First-principles data

compound	space group	case	theory	remark	result
Ga2AlP3	Imm2	(100) surface, 7.7 Å film	PET-OMat-S (machine-learned potential)	-	specific surface energy 0.8 J/m^2
Sn3S5Se	-	I substituting for S (site 1 of 2) in a sheet, 5% I	PBE	-	distance between the outermost atomic planes 3.760 angstrom; average distance from the dopant site to its 3 nearest neighbors 3.118 angstrom; relative variation of the area per atom 1.285 %
TaNb2N3	P-6m2, hexagonal	vanadium-on-niobium substitution, under +1.5% of biaxial strain in the (0001) plane, 1 in 8	PET-MAD-S 1.6 (machine-learned potential)	-	ΔE_sub 0.3 eV
Cd8Se4TeS3	R3m, rhombohedral	-	LDA	doubtful: it includes the strain energy of another functional's geometry	E_form -0.5 eV per atom